Computed values

## (2×1)-reconstructed Si(100) surface with each dimer atom capped by a single F, etch step (*Si)2(*SiF)Si• + CH2F2(g) → (*Si)2(*SiF)SiF + CH2F(g) (the dangling bond taking F from CH2F2), cell area 1.18 nm²
HSE06-D3(BJ)//r2SCAN+rVV10 results
remark: not checked against measurements
ΔE_ads prior to reaction (< 0 when bound): -0.36 eV
energy of reaction for infinitely separated reactants and products: -0.37 eV
ΔE_rxn from isolated reactants to adsorbed products (before desorption): -0.68 eV
energy required to desorb the volatile reaction product: 0.30 eV